Calculated properties

According to r²SCAN, the (2 1 1) surface of lithium gallosilicate bromide sodalite (BrGa<sub>3</sub>Li<sub>4</sub>O<sub>12</sub>Si<sub>3</sub>) (O-terminated, with O, a half layer of Li, Li (out of LiO) and GaSiO beneath, from the bulk band edges) has an EA of 3.20 eV.

At the r²SCAN level, the BaO<sub>14</sub>P<sub>4</sub>Rh<sub>2</sub> (0 1 -1) surface in P-1 (terminated by O (out of RhO), with Rh (out of RhO) and O beneath, from the bulk band edges) shows an EA of 4.29 eV.

According to r²SCAN+U, the (10-12) surface of hexagonal SrNiO3 in P63/mmc (ending in 2 O over SrO, from the bulk band edges) has an EA of 4.78 eV.

According to r²SCAN, the Al<sub>2</sub>AsCuSe<sub>2</sub> (0 0 1) surface in I-4m2 (terminated by a half layer of Cu, with Se beneath, from the bulk band edges) has an EA of 3.68 eV.